{"compound": "reaction CO* → C* + O* on Si-terminated ZrSi2(021) (axes c < a < b)", "method": "harmonic transition-state theory on optB88-vdW//rev-vdW-DF2", "remark": "the same calculation in rev-vdW-DF2 missed its lab check on barriers", "log10 of the forward rate constant in s⁻¹ at 200 °C": 3.1, "log10 of the forward rate constant in s⁻¹ at 300 °C": 4.6, "log10 of the forward rate constant in s⁻¹ at 400 °C": 5.7, "log10 k_b (s⁻¹ per site, unit coverages) at 300 °C": -10.7, "log10 of the reactive uptake coefficient per gas-surface collision at T = 300 °C": -1.7}
{"compound": "the reaction IrH(PF3)4* → IrH(PF3)3* + PF3* on Ir(111) precovered with 5.6 CO per nm²", "system": "1.61 nm² cell", "method": "harmonic transition-state theory on RPBE//rev-vdW-DF2", "remark": "an adsorbed state may be short-lived; no saddle was found on the path; the reactant is unbound in this method, so this means little", "log10 of the forward rate constant in s⁻¹ at 200 °C": -16.8, "log10 of the forward rate constant in s⁻¹ at 300 °C": -11.6, "log10 of the forward rate constant in s⁻¹ at 400 °C": -7.9}
{"compound": "reaction AlH(dmap)* → AlH* + dmap* on Al/Cu-terminated θ-CuAl2(101)", "system": "dmap: 1-dimethylamino-2-propoxide", "method": "harmonic transition-state theory on RPBE//rev-vdW-DF2", "remark": "the surface itself rearranges; DFT didn't follow the whole path", "log10 of the forward rate constant in s⁻¹ at 200 °C": 0.3, "log10 of the forward rate constant in s⁻¹ at 300 °C": 2.4, "log10 of the forward rate constant in s⁻¹ at 400 °C": 3.9, "log10 k_b (s⁻¹ per site, unit coverages) at 300 °C": 7.8}
{"compound": "SiF₃I* → SiF₂I* + F* on the Ni/Si-terminated NiSi(010) surface (lattice parameters b < a < c)", "method": "harmonic transition-state theory on r²SCAN+rVV10//rev-vdW-DF2", "remark": "the same calculation in rev-vdW-DF2 missed its lab check on barriers; the path may rise further; only an estimate, as no saddle converged", "log10 of the forward rate constant in s⁻¹ at 200 °C": 9.2, "log10 of the forward rate constant in s⁻¹ at 300 °C": 9.7, "log10 of the forward rate constant in s⁻¹ at 400 °C": 10.0, "log10 k_b (s⁻¹ per site, unit coverages) at 300 °C": -0.6, "log10 of the reactive uptake coefficient per gas-surface collision at T = 300 °C": -2.7}
{"compound": "reaction Sc(N(CH3)2)3* → Sc(N(CH3)2)2* + N(CH3)2* on Al/Sc-terminated Al3Sc(111) precovered with 6.9 CH3 per nm²", "system": "2.03 nm² of surface per periodic cell", "method": "harmonic transition-state theory on rev-vdW-DF2", "remark": "this method missed its lab check on clean surfaces' barriers; getting through the layer probably has a higher barrier; may be too fast, as any rise to the separated fragments isn't counted", "log10 of the forward rate constant in s⁻¹ at 200 °C": 0.5, "log10 of the forward rate constant in s⁻¹ at 300 °C": 2.1, "log10 of the forward rate constant in s⁻¹ at 400 °C": 3.3, "common logarithm of the reaction probability per surface collision from the gas phase at 300 °C, layer blocking not included": -5.4}
{"compound": "MoI₄(ads) → MoI₃(ads) + I(ads) on Si-terminated tetragonal MoSi₂(112), CH₃-precovered at 6.5 nm⁻²", "system": "1.24 nm² of surface per periodic cell", "method": "harmonic transition-state theory on RPBE//rev-vdW-DF2", "remark": "the surface itself rearranges; the layer has a lower arrangement that the search missed; the barrier may be far too high, as the path may not begin at the reactant's lowest pose; the layer rearranges into a higher form than its reference, and a lower one may exist; close to its periodic image, so may depend on the cell's size; may include a further rebuilding of the surface; getting through the layer probably has a higher barrier; may be too fast, as any rise to the separated fragments isn't counted; the reactant is unbound in this method, so this means little", "log10 of the forward rate constant in s⁻¹ at 200 °C": -27.4, "log10 of the forward rate constant in s⁻¹ at 300 °C": -20.7, "log10 of the forward rate constant in s⁻¹ at 400 °C": -16.0}
{"compound": "the reaction Ni(tmeda)* → Ni* + tmeda* on Si-terminated NiSi2(111) precovered with 5.2 Cl per nm²", "system": "1.15 nm² cell, tmeda: tetramethylethylenediamine", "method": "harmonic transition-state theory on optB88-vdW//rev-vdW-DF2", "remark": "the same calculation in rev-vdW-DF2 missed its lab check on clean surfaces' barriers", "log10 of the forward rate constant in s⁻¹ at 200 °C": 5.7, "log10 of the forward rate constant in s⁻¹ at 300 °C": 7.1, "log10 of the forward rate constant in s⁻¹ at 400 °C": 8.1, "log10 k_b (s⁻¹ per site, unit coverages) at 300 °C": 9.3}
{"compound": "the reaction Si(CH3)2(N(C(CH3)(NCH(CH3)2))(CH(CH3)2))* → iPr-amd* + Si(CH3)2* on Co(0001)", "system": "iPr-amd: N,N'-diisopropylacetamidinate", "method": "harmonic transition-state theory on optB88-vdW//rev-vdW-DF2", "remark": "the same calculation in rev-vdW-DF2 missed its lab check on barriers", "log10 of the forward rate constant in s⁻¹ at 200 °C": 6.0, "log10 of the forward rate constant in s⁻¹ at 300 °C": 7.2, "log10 of the forward rate constant in s⁻¹ at 400 °C": 8.1, "log10 k_b (s⁻¹ per site, unit coverages) at 300 °C": 3.4}
{"compound": "dissociation of adsorbed H₂ into 2 H adatoms on Mo(321) with CO preadsorbed at 9.0 nm⁻²", "system": "1.11 nm² of surface per periodic cell", "method": "harmonic transition-state theory on RPBE//rev-vdW-DF2", "remark": "the layer has a lower arrangement that the search missed; the search may have missed a lower arrangement of the layer", "log10 of the forward rate constant in s⁻¹ at 200 °C": 8.1, "log10 of the forward rate constant in s⁻¹ at 300 °C": 8.9, "log10 of the forward rate constant in s⁻¹ at 400 °C": 9.5, "common logarithm of the reaction probability per surface collision from the gas phase at 300 °C, layer blocking not included": -6.7}
{"compound": "dissociation of adsorbed RuCl₂(CO)₃ into adsorbed RuCl₂(CO)₂ and CO on Al-terminated RuAl(100) with 13.0 preadsorbed H atoms per nm²", "system": "1.07 nm² of surface per periodic cell", "method": "harmonic transition-state theory on rev-vdW-DF2", "remark": "this method missed its lab check on clean surfaces' barriers; the layer rearranges into a higher form than its reference, and a lower one may exist; it may split as it lands; the barrier may be too high, as the path starts above the reactants' lowest state; may be too fast, as any rise to the separated fragments isn't counted", "log10 of the forward rate constant in s⁻¹ at 200 °C": 6.2, "log10 of the forward rate constant in s⁻¹ at 300 °C": 7.5, "log10 of the forward rate constant in s⁻¹ at 400 °C": 8.4}
{"compound": "the reaction Al(N(CH3)2)2(MeCp)* → Al(N(CH3)2)(MeCp)* + N(CH3)2* on Al-terminated D023-ZrAl3(110)", "method": "harmonic transition-state theory on RPBE//rev-vdW-DF2", "log10 of the forward rate constant in s⁻¹ at 200 °C": 9.6, "log10 of the forward rate constant in s⁻¹ at 300 °C": 10.3, "log10 of the forward rate constant in s⁻¹ at 400 °C": 10.7, "log10 k_b (s⁻¹ per site, unit coverages) at 300 °C": 0.8, "log10 of the reactive uptake coefficient per gas-surface collision at T = 300 °C": -3.0}
{"compound": "reaction SiH3CH3* → SiH2CH3* + H* on Si-terminated PtSi(011) (axes b < a < c) precovered with 3.8 CH3 per nm²", "system": "1.58 nm² of surface per periodic cell", "method": "harmonic transition-state theory on rev-vdW-DF2", "remark": "this method missed its lab check on clean surfaces' barriers", "log10 of the forward rate constant in s⁻¹ at 200 °C": 6.5, "log10 of the forward rate constant in s⁻¹ at 300 °C": 7.4, "log10 of the forward rate constant in s⁻¹ at 400 °C": 8.0, "log10 k_b (s⁻¹ per site, unit coverages) at 300 °C": -2.4, "common logarithm of the reaction probability per surface collision from the gas phase at 300 °C, layer blocking not included": -4.8}